DFT results

At the r2SCAN meta-GGA level, monoclinic AlInGa₆P₂As₆ (Cm) (remark: doubtful: it includes the strain energy of another functional's geometry) shows an InGa₃PAs₃–AlGa₃PAs₃ mixing energy (Pm endmembers as reference) of 1.068 meV/atom.
At the DFT (PBE) level, a P-for-O substitution (site 3 of 4) in monoclinic TiV₃O₈ (P2/m) (12.5% P-doped) shows a DOS within ~0.4 eV of E_F of 0.414 states/eV per atom, a near-E_F spin polarization of 76.63 %, a net magnetic moment of the simulation cell (spin only) of 4.021 μ_B and a max. atomic spin moment m_s of 1.232 μ_B.
At the r2SCAN meta-GGA level, the (111) surface of L12 FeNi3 (Pm-3m) (4.0 Å film) shows a near-E_F spin polarization of -60.39 % and a max. atomic spin moment m_s of 3.175 μ_B.
At the DFT (PBEsol) level, tetragonal MoNi (P4/mmm) shows an a-axis lattice constant of 2.609 Å, a lattice parameter c of 3.741 Å, a density ρ of 10.08 g/cm³, an average nearest-neighbor distance of 2.609 Å and a smallest interatomic separation of 2.609 Å.
According to PBEsol+SOC, As substituting for Si (site 2 of 4) in Zr2TiPtSi4 (Pm) (under -2% of biaxial strain in the (001) plane (on the ordered crystal's own axes), 25% As) (remark: doubtful: the average over energy may be far from the value at the Fermi level itself, and can even change the other way) has a DOS within ~0.4 eV of E_F of 0.522 states/eV per atom.
At the PET-MAD-S 1.6 (machine-learned potential) level, trigonal In₃Ga₂AlAsN₅ (P3m1) shows a polycrystalline shear modulus in the Voigt-Reuss-Hill approximation of 54.37 GPa, an E_VRH of 143.3 GPa, a stiffness matrix element C11 of 204.7 GPa, a stiffness matrix element C12 of 95.11 GPa, a stiffness matrix element C13 of 80.69 GPa and a stiffness matrix element C33 of 265.1 GPa.
At the HSE06@PBE level, orthorhombic BaSiN₂(001) surface (Cmce) (7.6 Å thin film) shows an E_vac − E_CBM of 1.09 eV.
According to PET-OMat-S (machine-learned potential), α-Li₃N(101̄0) surface (15.6 Å thin film) has a surface energy of 0.51 J/m2.
According to DFT (PBE), the (11-20) surface of InTiAs2 (P3m1) (4.2 Å film) has a surface energy of 0.37 J/m2.
At the r2SCAN meta-GGA level, a Nb-for-Ti substitution (site 2 of 2) in tetragonal HfTi₃O₈ (P4̄m2) (16.7% Nb-doped) (remark: doubtful) shows a net magnetic moment of the simulation cell (spin only) of 0.375 μ_B and a max. atomic spin moment m_s of 0.141 μ_B.
At the GFN1-xTB (tight binding) level, monoclinic Sn₂Si₃Ge₅ (C2) shows a volume per atom of 24.7 Å^3/atom.
At the r2SCAN meta-GGA level, the neutral Zr vacancy (site 1 of 3) in monoclinic Hf₂Zr₃CN₄ (Cm) (30-site supercell) shows a DOS within ~0.4 eV of E_F of 0.248 states/eV per atom.
At the DFT (PBEsol) level, a N-for-C substitution (site 3 of 5) in rhombohedral Ti₂Si₃C₅ (R3m) (6.67% N-doped) (remark: doubtful: the moment doesn't fit the electron count, so bands are partly filled on this k-mesh) shows a net magnetic moment of the simulation cell (spin only) of 0.778 μ_B and a max. atomic spin moment m_s of 0.106 μ_B.
At the DFT (PBEsol) level, BaSrPb2 (Pm) shows a volume per atom of 37.9 Å^3/atom.
At the PET-OMAD-S (machine-learned potential) level, tetragonal ScAu₂ (I4/mmm) shows a volume per atom of 17.8 Å^3/atom.
At the PET-OMAD-S (machine-learned potential) level, an Al-for-Si substitution (site 6 of 7) in monoclinic Ge₃Si₇ (Cm) (1 of 21 replaced) shows a ΔE_sub of 0.58 eV.
According to DFT (PBE), a N-for-O substitution (site 2 of 5) in monoclinic GeSiO₄ (C2) (1 of 24 replaced) has a net magnetic moment of the simulation cell (spin only) of 1.001 μ_B and a max. atomic spin moment m_s of 0.589 μ_B.
According to DFT (PBE), trigonal AgCuCl₂ (P3m1) has a bulk modulus K of 36 GPa.
At the HSE06 hybrid DFT level, an isolated sheet of Ge₄H (Cl substituted for the outermost H atoms) shows an ionization energy of 6.30 eV.
According to PET-OMat-S (machine-learned potential), Hf3MoN4 (Pmn21) has a polycrystalline shear modulus in the Voigt-Reuss-Hill approximation of 169.6 GPa, an E_VRH of 420.1 GPa, a highest Γ-point phonon frequency of the simulation cell of 584.1 cm^-1, a Voigt-Reuss-Hill Poisson ratio ν_VRH of 0.238, a longitudinal sound velocity v_l (polycrystalline) of 6.282 km s⁻¹ and a polycrystalline shear wave velocity of 3.681 km s⁻¹.
According to PBE+D3(BJ), cubic LiZn(110) surface (Pm3̄m) (8.6 Å thin film) has a workfunction of 3.23 eV.
At the PW91 level, rhombohedral Li₂TaNbO₆ (R3) (remark: doubtful: it includes the strain energy of another functional's geometry) shows a LiNbO₃–LiTaO₃ mixing energy (R3c endmembers as reference) of 2.404 meV/atom.
At the DFT-LDA level, a sheet of WTe2 (Pmn21) (1 layer) (remark: doubtful: it includes the strain energy of another functional's geometry) shows a formation energy of -0.07 eV atom⁻¹.
At the DFT (PBEsol) level, rhombohedral CuNbO₃(112̄0) surface (R3̄c) (5.1 Å thin film) shows an average nearest-neighbor distance of 1.862 Å, a slab thickness between the outermost nuclei of 4.670 Å and a smallest interatomic separation of 1.798 Å.
According to DFT (PBEsol), cubic NaTlGeF₆ (F4̄3m) has a stiffness matrix element C11 of 60.94 GPa and a stiffness matrix element C12 of 23.58 GPa.
At the DFT (PBE) level, InAlGa2O6 (R3) shows a formation energy of -1.99 eV atom⁻¹.
At the DFT (PBE) level, a Te-for-Bi substitution in tetragonal Ga₂SbBi (I4̄2d) (1 of 8 replaced) (remark: doubtful) shows a ΔE_sub of -0.44 eV.
At the DFT-LDA level, hexagonal Mn₃Co₃AsP₂ (P6̄2m) shows a net magnetization of 0.98 μB/atom.
According to SCAN, the (001) surface of anatase-type ZrO2 (I41/amd) (8.0 Å film) (remark: doubtful: it includes the strain energy of another functional's geometry) has a surface energy of 1.30 J/m2. Measurements on ZrO2 (monoclinic, P21/c) find a mean surface energy of 2.9 J/m² (surface enthalpy, hydrated surface, averaged over facets, calorimetry on nanoparticles).
At the r2SCAN meta-GGA level, an isolated sheet of TiZrSnS₆ shows a calculated energy gap of 1.03 eV.
According to PET-MAD-S 1.6 (machine-learned potential), tetragonal WGe₂(001) surface (I4/mmm) (4.1 Å thin film) has a surface energy of 1.36 J/m2.
At the DFT (PBEsol) level, the (11-20) surface of Hg2SeTe (R3m) (9.0 Å film) shows a surface energy of 0.15 J/m2.